Computed values

With MACE-MPA-0+D3(BJ) (machine-learned potential), we obtain for the cesium cadmium indium phosphide CsCdInP$_2$ [C2/m] an average volume per atom of 30 A^3/atom. With HISS, we obtain for the (110) surface plane of FeF$_2$ (iron(II) fluoride) [C2/m] (6.5 Å slab) (remark: not the ground state) a calculated electronic band gap of 4.3 eV. With r2SCAN+D3(BJ), we obtain for a Sb$_\text{Te}$ center (site 3 of 8) in hafnium zirconium platinum telluride HfZr$_2$PtTe$_8$ [P3m1] (1 in every 32 substituted) a substitutional energy of 1.4 eV. With HSE06 hybrid DFT, we obtain for a Cd$_\text{In}$ center in Ti-Ir-In compound Ti$_3$Ir$_4$In [P4/mmm] (1 in every 4 substituted) an average DOS within approximately ±0.4 eV of the Fermi level of 0.374 states/eV per atom.